Simulation summary

formula; symmetry; experiment; theory; rigidity modulus [GPa]; modulus of elasticity in tension [GPa]
Hf₂Mo₂C₃; C2/m; -; r2SCAN; 129; 325
B20 nickel monosilicide; -; NiSi (Pnma): Young's modulus = 132 GPa (average in polycrystalline thin film); r2SCAN; 45; 125
Ba₃Zn₅; P6₃/mmc; -; r2SCAN+rVV10; 15; 39
Sc₈TiN₆; R3̄; -; r2SCAN+rVV10; 80; 201